{"formula": "PtHf₃S₂Se₆", "sg": "P2/m", "xc": "rev-vdW-DF2", "cell volume per atom [Å³/atom]": 23.4}
{"formula": "AlB3N4", "sg": "Imm2", "xc": "PET-MAD-S 1.6+D3(BJ) (machine-learned potential)", "cell volume per atom [Å³/atom]": 10.8}
{"formula": "Ru2NiCu2Al5", "sg": "Cm", "xc": "SevenNet-l3i5 (machine-learned potential)", "cell volume per atom [Å³/atom]": 14.4}
{"formula": "GeSn₆C", "sg": "R3m", "xc": "DFT (PBEsol)", "cell volume per atom [Å³/atom]": 29.0}